Computed values

r2SCAN + spin-orbit coupling + Boltzmann transport with a constant relaxation time gives Sn2K (No. 194) (structure optimized with r2SCAN) (remark: the same calculation in r2SCAN missed its lab check on Hall coefficients for a constant mean free path) a normal Hall coefficient at 295 K (low field along a, negative for n-type conduction) of -0.143 ×10⁻¹⁰ m³/C, a weak-field ordinary Hall constant at 295 K for a c-axis field (positive if hole-like) of -4.06 ×10⁻¹⁰ m³/C and an orientationally averaged weak-field ordinary Hall coefficient at 295 K of -1.45 ×10⁻¹⁰ m³/C.